First-principles data

B2GP-PLYP-D3(BJ)//ωB97X-D3(BJ) run on F⁻ formation from gaseous MoH₂F₃ by electron-induced ion-pair dissociation, leaving a rearranged MoH₂F₂⁺ fragment (remark: not checked against measurements) finished: reaction threshold energy from thermochemistry at 0 K = 9.91 eV
PBEsol run on (Be + Ta)-doped rutile TiO₂ (8-f.u. cell, Ti sites substituted with 1 Be and 2 Ta), most stable arrangement identified, unstressed, Cm (No. 8), ideal rutile frame with a ≤ b, mechanically clamped monodomain at 0 K (remark: the same calculation in r2SCAN+rVV10 missed its lab check; the rutile cell is partly reconstructed; the cell is polar, so this may be a frozen ferroelectric's response; undoped rutile TiO2 comes out much too soft) finished: ΔD/(ε0 ΔE) along b between E = ±1 MV/cm = 113, b-axis induced polarization at E = 1 MV/cm (stiffer bias polarity) = 7.52 μC/cm2, energy-storage density W at E = 1 MV/cm (E ∥ b, stiffer polarity) = 3.55 J/cm³, electric-field-induced polarisation under 1 MV/cm in the more polarisable sense of the b axis = 12.37 μC/cm2, volumetric capacitive energy density at 1 MV cm⁻¹ along b, for the field sign giving the larger induced polarization = 6.97 J/cm³
RPBE//rev-vdW-DF2 run on Mo(CO)₅ on Mo(111) (remark: the same calculation in rev-vdW-DF2 missed its lab check; some starts fell apart, so it may be short-lived) finished: formation energy relative to Mo(s), CH₄(g), H₂O(g) and H₂(g) = 7.98 eV
RPBE//rev-vdW-DF2 run on RuO₂ on N/Ru(0001) at an N precoverage of 5.9 atoms/nm², 1.02 nm² of surface per periodic cell (remark: the same calculation in rev-vdW-DF2 missed its lab check on clean surfaces) finished: surface binding energy of the adsorbate, Eb (negative if bound) = -2.90 eV, change in E_ads with respect to the pristine surface (positive = less strongly bound) = 0.64 eV
rev-vdW-DF2 run on Mo_ad on free-standing ML phosphorene (remark: the same atoms are lower as another defect; not checked against measurements) finished: formation enthalpy of the neutral defect with respect to bcc Mo = 2.86 eV
HSE06 run on BN (space group F-43m, no. 216), V_B center, charge -2, spin 1/2, about C3v symmetry, nucleus: N with 3 B at 1.47 to 1.48 Å, 2.77 Å from the atom with the most spin, mean of 3 alike finished: ¹⁴N isotropic hyperfine coupling constant = 5.74 MHz, dipolar hyperfine coupling T of ¹⁴N (A∥ = A_iso + 2T) = 2.87 MHz, CQ(¹⁴N) = -3.03 MHz, asymmetry of the EFG tensor = 0.03, spin-up minus spin-down electron count in the atom's Voronoi cell = 0.049 electrons, integrated s spin density inside the atomic PAW sphere = 0.003 electrons
RPBE ΔSCF on r²SCAN+rVV10 geometries run on bare W(110), O atom (bonded to C, and to W of the surface) of intact adsorbed CO2, coverage 0.88 per nm² (remark: not checked against measurements; at best metastable, as a reacted form is lower) finished: O 1s CLS vs. C-bonded O in gas-phase CO₂ (WF of the adsorbate-free surface added) = -5.85 eV
RPBE on r²SCAN+rVV10 geometries run on a shorted capacitor of polar (Pca21) ZrO2 (001) between N-ended MoN(0001) electrodes, 8 cation planes thick, NiAs-type MoN strained to fit the film, abrupt single-domain model, polarization counted from cubic fluorite (remark: not checked against measurements; the electrode is strained by up to 7.6%; an electrode reconstructed) finished: internal electric field along the film normal (positive along the polarization) = 7.8 MV/cm
r²SCAN run on H in place of O in a stack of (010) monoclinic HfO₂ between (001) TiN electrodes, distance to the outermost electrode plane 1.8 Å, interface 1, neighbours: 3 Hf, 1 Ti, sheet density 9.4×10¹³ cm⁻² (remark: one site in one model) finished: electrons donated by the defect to the electrode (Bader) = 0.46, nearest-neighbor distance of the H atom, to Ti = 1.92 Å, Bader charge of the H atom = -0.62 e
RPBE run on a C dangling bond (backed by three C, a C on a Si site of the top layer) near the interface of SiO2 on the polar faces of 4H-SiC (model 4), 0.9 Å into the 4H-SiC from interface 1, the Si face, (0001), of 4H-SiC against SiO2, total charge 0, reaction: among the atoms of C• + NH3, a step that breaks Si-N and forms C-N (remark: one path at one site in one model; not checked against measurements) finished: formation energy of the initial state from the neutral dangling bond and gas-phase NH₃ = 1.14 eV
transition-state theory on r²SCAN+rVV10 run on amorphous Si₃N₄ surface with 4.3 NH₂ nm⁻² and 4.3 NH nm⁻², reaction NH2* + aniline → NHPh* + NH3, 1.16 nm² supercell, gas pressure 10 Pa (remark: not checked against measurements; its edge-sharing tetrahedra may be unusually reactive; one patch of a glass that a learned potential made; the slab has a lower form; with estimated vibrations) finished: activation energy from the local Arrhenius slope for gaseous product desorption at 250 °C = 0.49 eV, log10 of the pre-exponential factor for product desorption in s⁻¹ at 250 °C = 16.4, log10[k_des(product) (s⁻¹)] at 250 °C = 11.7
rev-vdW-DF2//r²SCAN+rVV10 run on F-terminated m-ZrO₂(-111) (18.0 F nm⁻²), reaction Zr(HCOO)4* → Zr vacancy + Zr(HCOO)4(g) at a top Zr atom (originally bonded to already come out onto the surface, 6.4 Å from its site, and has 6 F), surface: rebuilt, cell area: 1.33 nm² (remark: not checked against measurements; includes a rearrangement of the surface; the surface has many rebuilt forms, and lower ones may exist; the surface is metastable, as it has a lower form) finished: energy change on desorption of the etch product = 3.24 eV
ωB97M-V/SMD//B3LYP-D4 with no outer waters run on the aqueous equilibrium [Co(H2O)6]²⁺ + C3H6NO2⁻ ⇌ [Co(C3H6NO2)(H2O)4]⁺ + 2 H2O, ligand, in any protonation state: β-alaninate (remark: this method missed its lab check; the method's mean absolute error on like measurements is 8.1 log units) finished: log K for binding at 25 °C = 12.7, standard-state reaction Gibbs free energy (25 °C) = -72.4 kJ/mol
ωB97M-V//ωB97X-D3(BJ) run on the gas-phase dissociation P(iPr)Cl2⁻ → P(iPr)Cl⁻ + Cl (remark: not checked against measurements) finished: 0 K dissociation energy = 3.16 eV
HSE06 on r²SCAN geometries run on a-InGaZnO₄ (cooling rate 3 K/ps), O atom (bonded to 3 Ga at 1.86 to 2.10 Å), quenched, defect-free, sample ID 1 (remark: such values missed their lab check; a learned potential made the glass) finished: C_Q (e²qQ/h) of ¹⁷O = 4.99 MHz
rev-vdW-DF2//r²SCAN+rVV10 run on amorphous SiO2 with 4.1 OH per nm², reaction [C5H9O2]* + Ru(EtCp)2 → EtCp* + [C5H9O2]Ru(EtCp) (Ru(EtCp)2 = bis(ethylcyclopentadienyl)ruthenium) at a full inhibitor layer of pivalic acid (bound by tBuCOOH + OH* → C5H9O2* + H2O; 2.8 per nm²), less one molecule per cell,, 1.45 nm² cell (remark: not checked against measurements; from a constrained structure, not a true saddle; one patch of a glass that a learned potential made; the slab has a lower form) finished: energy of the transition state with respect to the separated reactants = 4.22 eV, reaction barrier from the adsorbed state = 5.12 eV
PBE0-D3(BJ)//ωB97X-D3(BJ) run on gas-phase dissociative ionization e⁻ + Hf(OMe)4(AsH3) → Hf(OMe)3(AsH3)⁺ + OCH3 + 2 e⁻ (remark: not checked against measurements) finished: reaction threshold energy from thermochemistry at 0 K = 9.38 eV
scalar-relativistic ωB97M-V run on free pair of neutral nitrogen and selenium atoms, classical trajectories on the repulsive branch of the lowest potential curve found, at the stated c.m. energy (remark: not checked against measurements) finished: MTCS at 100 eV = 2.46 Å², MTCS at 300 eV = 1.42 Å², MTCS at 1000 eV = 0.649 Å², MTCS at 3000 eV = 0.284 Å²
ωB97M-V//ωB97X-D3(BJ) run on intermediate of the gas-phase reaction MoOF4 + Si(NH2)3 → MoF4 + Si(O)(NH2)3, doublet, with both the old and the new bonds; second reactant: a molecular model of a K centre, which is a threefold Si with an unpaired electron; surface modeled: silicon nitride (remark: not checked against measurements) finished: enthalpy relative to the separated reactants at 298 K = -320.5 kJ/mol
G₀W₀@r²SCAN + r²SCAN relaxation energies run on sinoite (Si₂ON₂), S_N center (remark: a charge may not be stable; the host's gap may be too narrow; the carriers probably lie mostly on the host's atoms; not converged with the cell's size; not checked against measurements) finished: (2−/−) thermodynamic transition level above the valence band edge = 6.32 eV
LDA run on lutetium-doped HfO₂, antipolar orthorhombic phase (Pbca), 6.25% of cation sites doped, 1.56% of oxygen sites vacant as compensation, zero pressure, one Hf₃₀Lu₂O₆₃ SQS (remark: not checked against measurements) finished: calculated band gap (counting any defect levels) = 3.44 eV
RPBE//rev-vdW-DF2 run on acetylacetonate (acac) adlayer on Al/Ni-terminated NiAl(110), 0.94 nm² cell, acac: acetylacetonate (remark: not checked against measurements; the surface itself rearranges; at best metastable in rev-vdW-DF2; may be far too high, as forms that rebuild the surface were set aside) finished: mean formation energy per adsorbate at 5.3 per nm², referenced to CH₄(g), H₂O(g) and H₂(g) = 7.79 eV
rev-vdW-DF2 run on elementary step Ti(CH₃)I₃* + H* ⟶ TiI₃* + CH₄* on Al-terminated γ-phase TiAl(110) (remark: this method puts whole depositions too far uphill) finished: surface reaction energy ΔE, each adsorbate in its own cell = 0.06 eV
rev-vdW-DF2 run on pristine Cu₂O(111), ordered monolayer of the carboxylic acid C11H5F17O2 (R-COOH → RCOO* + H*, R = 1H,1H,2H,2H-perfluorodecyl, H* on a surface anion) (remark: this kind of calculation missed its lab check; a non-stoichiometric surface may be more stable; at one density or more, includes a rearrangement of the surface; at one density or more, protons moved, so the layer isn't quite the equation's product; at one density or more, the reference surface relaxed to a lower form) finished: packing density with the lowest energy per molecule among 1.61, 2.15 and 3.23 = 3.23 molecules/nm²
DD-PBE0 on r²SCAN+rVV10 geometries run on tetragonal PbTiO₃ (space group P4mm, no. 99) (remark: functionals give different forms of the perovskite cell) finished: calculated band gap = 2.84 eV
RPBE run on K (space group Cmcm, no. 63), axes labelled in order of increasing length, a to c (remark: in the main functional it relaxed into a higher symmetry) finished: length of lattice vector a = 4.853 Å, cell length b = 8.404 Å, lattice parameter c = 15.839 Å
optB88-vdW//r²SCAN+rVV10 run on clean TiN(100) surface, inhibitor layer of imidazole (bound by imidazole → C3H3N2* + ½ H2), cell footprint 1.78 nm² (remark: r2SCAN+rVV10 missed its lab check on layers' densities and losses) finished: saturation coverage, until sites run out or further molecules gain over 0.6 eV less than the first = 3.9 molecules per nm²
binary-encounter-Bethe (BEB) theory on Hartree-Fock orbitals with an ωB97M-V threshold run on gaseous HiPr-fmd, name: N,N'-diisopropylformamidine (remark: not checked against measurements) finished: electron-impact total ionization cross section (TICS) at 70 eV = 22.0 Å², electron-impact total ionization cross section (TICS) at 100 eV = 21.6 Å², electron-impact total ionization cross section (TICS) at 200 eV = 17.3 Å², electron-impact total ionization cross section (TICS) at 500 eV = 10.2 Å², electron-impact total ionization cross section (TICS) at 1000 eV = 6.19 Å²
PBE0-D3(BJ) run on gas-phase reaction Ta(NtBu)(NEt2)3 → Ta(NtBu)H(NEt2)2 + EtN=CHMe (remark: not checked against measurements) finished: enthalpy of activation, ΔH‡, at T = 298 K for one step = 174.1 kJ/mol, entropy change from reactants to transition state at 298 K and 1 bar, one step = -21 J/(mol K)
r²SCAN + Boltzmann transport with a constant relaxation time run on BaSb3 (space group C2/m), r2SCAN structure, axes c < b < a (remark: this method missed its lab check on Hall coefficients for a constant mean free path; without dispersion, so weakly bound layers or chains may lie too far apart; the mean Hall coefficient's sign depends on the scattering that is assumed; so anisotropic that a polycrystal's value can lie far from the mean) finished: ordinary RH at 295 K (low-field limit, directional average, negative if electron-like) = 7.83 ×10⁻¹⁰ m³/C
CCSD(T)//ωB97X-D3(BJ) run on Cl-atom loss on electron ionization of gaseous SiCl₃(NCO) (products: SiCl₂(NCO)⁺ + Cl + 2 e⁻) (remark: not checked against measurements) finished: reaction threshold energy from thermochemistry at 0 K = 12.39 eV
HSE06 on r²SCAN geometries run on amorphous In-Ga-Zn-O (In:Ga:Zn = 1:1:2), O atom (bonded to 1 In, 1 Ga and 2 Zn; 2.64 Å from the defect) at interstitial H (charge -1; as H on metal; nearest metals Zn at 1.6 Å, Zn at 1.9 Å, Zn at 2.6 Å, Ga at 2.8 Å and Zn at 3.2 Å) (remark: such values missed their lab check; a learned potential made the glass; usually not the lowest form at this charge) finished: C_Q (e²qQ/h) of ¹⁷O = 3.18 MHz